Simulation summary

| crystal | space group | case | method | remark | net spin moment of the cell [μB] | largest spin moment on one atom [μB] |
|---|---|---|---|---|---|---|
| GaAl2P3 | P3m1 | neutral Ga vacancy (site 2 of 2), 48-atom cell | GGA-PBEsol | doubtful: the moment doesn't fit the electron count, so bands are partly filled on this k-mesh | 1.218 | 0.263 |
| rubidium potassium mercury phosphide (Rb2K2HgP2) | R-3m | In atom occupying a Hg lattice site (InHg), substituted fraction x = 1/4 | PBEsol+D3(BJ) | doubtful | 0.212 | 0.011 |
| Na3Sr3La3O2F16 | P1 | pair in the far arrangement | vdW-DF-cx | - | 2 | 0.858 |
| Hf3Zr2SSe9 | P3m1 | Bi substituting for Se (site 1 of 9), 1 in 36 | optPBE-vdW | doubtful: the moment doesn't fit the electron count, so bands are partly filled on this k-mesh | 0.573 | 0.135 |
| Tl3NbO4 | Imm2 | Hg substituting for Tl (3-fold site), 1 in 12 | GGA-PBEsol | - | 1 | 0.182 |
| palladium tin sulfide (PdSnS4) | C2/m | Br atom occupying a S lattice site (BrS) (next to 1 Pd and 2 Sn), substituted fraction x = 1/36 | LDA | - | 0.943 | 0.280 |
| BiTe2Br4 | P-1 | Sb atom occupying a Te lattice site (SbTe) (site 2 of 2), substituted fraction x = 1/8 | rVV10 | - | 1 | 0.256 |
| BaSr2AlO4F | I4/mcm | Bi substituting for Sr, 1 in 8 | GGA-PBEsol | - | 1 | 0.202 |
| potassium nickel rhodium chloride (KNiRhCl6) | P312 | neutral Kr in an interstitial position (Kr_i), simulation box of 27 atoms | r²SCAN | - | 6.002 | 1.589 |
| spinel nickel germanate | - | Cl atom occupying an O lattice site (ClO), substituted fraction x = 1/32 | r²SCAN | - | 31 | 1.679 |
| Ba2ZrTiO6 | Fm-3m | neutral Zr-on-Ba antisite, 30-atom cell | r²SCAN | doubtful: the moment doesn't fit the electron count, so bands are partly filled on this k-mesh | 1.875 | 0.612 |
| yttrium scandium indium nitride (Y2Sc2In3N7) | R3m | neutral vacancy on the In sublattice (VIn) (site 1 of 3), simulation box of 42 atoms | MS-PBEl | doubtful: the moment doesn't fit the electron count, so bands are partly filled on this k-mesh | 2.001 | 0.309 |
| CaSc4NiO8 | R3m | neutral Ca vacancy, 56-atom cell | GGA-PBEsol | - | 6 | 1.503 |
| CsGaH4 | Pnma | Sn substituting for Ga, 12.5% Sn | PBEsol+D3(BJ) | - | 1 | 0.134 |
| rubidium lithium zinc selenide (RbLiZnSe2) | I-4m2 | Sb atom occupying a Se lattice site (SbSe), substituted fraction x = 1/18 | LDA | - | 0.998 | 0.262 |
| LiNbO2 (lithium niobite) | P63/mmc | Mn atom occupying a Li lattice site (MnLi), 12.5% Mn doping | r²SCAN+rVV10 | - | 4.002 | 4.210 |